Computed values

Calculations on the tetragonal PdZrAs2(100) surface (P4/nmm) (d_slab = 7.7 Å) with hybrid DFT (HSE06) yield a computed bandgap energy of 0.00 eV.
Calculations on rhombohedral Ir3Pt (R-3m) with r²SCAN+rVV10 yield a computed bandgap energy of 0.00 eV.